Calculated properties

We ran ωB97M-V//r2SCAN+rVV10 on the reaction O-H* + O-Hf(NEtMe)3* → (O)2Hf(NEtMe)2* + HNEtMe (later ligand exchange; following O-H* + Hf(NEtMe)4 → O-Hf(NEtMe)3* + HNEtMe; the grafted Hf is bonded to one O and one OH of the surface) on α-cristobalite SiO2(101) with 4.9 single silanols per nm² (1.63 nm² cell) (remark: not checked against measurements) and found that its reaction energy to the separated products is -0.13 eV, its ΔE_rxn (separated products, best site found) is -0.26 eV, its ΔE(ads. products), pre-desorption reaction energy is -0.55 eV and its desorption energy of the gaseous product is 0.42 eV.